DFT results

OsSi in Pm3̄m, freestanding 1.91-nm-thick (100)-oriented thin film, 13-atomic-layer slab, Si termination on both surfaces, 300 K, current ∥ [011] | PBEsol + non-self-consistent spin-orbit coupling on rescaled r2SCAN geometries (remark: not checked against measurements; functionals differ widely on its moments; run without spin, though it may be magnetic) | G_ball/W (ΔEF = -0.2 eV) 14.3 G₀/nm | G_ball/W (ΔEF = -0.1 eV) 14.3 G₀/nm | G_ball/W (ΔEF = +0.1 eV) 12.5 G₀/nm | G_ball/W (ΔEF = +0.2 eV) 10.3 G₀/nm
dmap release from adsorbed Al(dmap)(CH₃), Al(dmap)(CH₃)* → Al(CH₃)* + dmap*, on Al-terminated Ni₂Al₃(101̄1), dmap: 1-dimethylamino-2-propoxide | harmonic transition-state theory on optB88-vdW//rev-vdW-DF2 (remark: the same calculation in rev-vdW-DF2 missed its lab check on barriers; DFT didn't follow the whole path) | log10 k_fwd (s⁻¹) at 200 °C 2.2 | log10 k_fwd (s⁻¹) at 300 °C 4.0 | log10 k_fwd (s⁻¹) at 400 °C 5.3 | log10 of the reverse rate constant in s⁻¹ at 300 °C, per site at unit coverages 1.9
amorphous In-Ga oxide (In:Ga = 2:1), O atom (bonded to 1 In and 2 Ga; 3.11 Å from the defect) at an O vacancy (charge 0; the missing O was bonded to 2 In and 1 Ga; nearest metals Ga at 1.6 Å, In at 1.9 Å, In at 2.6 Å, Ga at 3.1 Å and In at 3.6 Å) | HSE06 on r2SCAN geometries (remark: such values missed their lab check; a learned potential made the glass) | ¹⁷O quadrupole coupling C_Q (eQV_zz/h) 4.94 MHz
regular Si-Si bond with added 2 H near the interface of SiO2 on relaxed Si0.5Ge0.5(001), 0.7 Å deep in Si₀.₅Ge₀.₅, measured from interface 2 | HSE06 (remark: one site in one model; the passivant doesn't stay bonded at the defect) | spin-only total magnetic moment of the supercell, charge state +2 0.00 μ_B
monoclinic ZrO2 in P21/c, Nb on Zr's site next to interstitial H, charge +1, spin 1/2, about C1 symmetry, nucleus: Zr with 7 O at 2.05 to 2.28 Å, 3.43 Å from the atom with the most spin | DD-PBE0 on HSE06 geometries | net unpaired spin inside the atomic Voronoi polyhedron 0.005 electrons
TaN in P-62m, Ru on N's site | r2SCAN | q_Bader(Ru) -1.21 e | atomic magnetic moment of ruthenium 0 μ_B | relaxation volume ΔV_rel 15.1 Å3 | d_min(Ru-Ta) 2.20 angstrom | d_min(Ru-N) 2.27 angstrom
Si-Si bond oxidation of SiH₃-SiH₃ (silicon cluster model) by H₂O₂ in aqueous solution, reactants plus 2 explicit H2O, etchant conc. 1 M, multistep oxidative route | ωB97M-V/C-PCM//B3LYP-D4 (remark: this method missed its lab check) | maximum Gibbs energy rise from the reactants or any minimum to a later transition state at 25 °C 127.4 kJ/mol | log10 of the pseudo-first-order Eyring rate constant per bond in s⁻¹ at 25 °C and 1 mol/L etchant -9.5
a shorted capacitor of wurtzite Al0.86B0.14N (0001) between W(111) electrodes, 8 cation planes thick, ordered alloy with zigzag chains of the rarer cation, bcc W strained to fit the film, abrupt single-domain model, planes counted from the interface that the polarization points away from | r2SCAN+rVV10 (remark: not checked against measurements) | out-of-plane component of the cation–anion relative polar displacement for cation layer 1 0.52 angstrom | out-of-plane component of the cation–anion relative polar displacement for cation layer 2 0.55 angstrom | out-of-plane component of the cation–anion relative polar displacement for cation layer 3 0.55 angstrom | out-of-plane component of the cation–anion relative polar displacement for cation layer 4 0.55 angstrom | out-of-plane component of the cation–anion relative polar displacement for cation layer 5 0.55 angstrom | out-of-plane component of the cation–anion relative polar displacement for cation layer 6 0.55 angstrom
amorphous Ga₂O₃, Ga atom (bonded to 4 O; 3.35 Å from the defect) at an O vacancy (charge 0; the missing O was bonded to 3 Ga; nearest metals Ga at 1.4 Å, Ga at 1.5 Å, Ga at 2.8 Å, Ga at 3.2 Å and Ga at 3.3 Å) | LAK on r2SCAN geometries (remark: such values missed their lab check; a learned potential made the glass) | quadrupole interaction constant C_Q of the ⁷¹Ga nucleus 16.6 MHz
CH₃O adsorbed on the (101̄5) face of ruthenium with an existing adlayer of 1.8 EtCp/nm², supercell area of 1.69 nm² | optB88-vdW//rev-vdW-DF2 (remark: the same calculation in rev-vdW-DF2 missed its lab check on clean surfaces; the clean surface's cell may differ in width) | change in adsorption energy relative to the clean surface (positive = weaker binding) 0.09 eV
atomic Si adsorbed on Ni-terminated δ-Ni2Si(100) (axes b < a < c) precovered with 13.4 Si per nm², supercell area of 1.05 nm² | RPBE//rev-vdW-DF2 (remark: the same calculation in rev-vdW-DF2 missed its lab check on clean surfaces; the surface itself rearranges) | change in adsorption energy relative to the clean surface (positive = weaker binding) 0.56 eV
scission of surface-bound CCHCHCC into surface-bound CHCHCC and a carbon adatom on the Al/Ru termination of RuAl(110) | r2SCAN+rVV10//rev-vdW-DF2 (remark: not checked against measurements; the slab's lower magnetic state isn't used) | ΔE_rxn (species adsorbed separately) -0.02 eV